Calculations on Mg4SnSe2Te3 (No. 160) ((0001)-plane biaxial strain: -1%) with DFT (r2SCAN) yield a volume of 24.9 Å³/atom.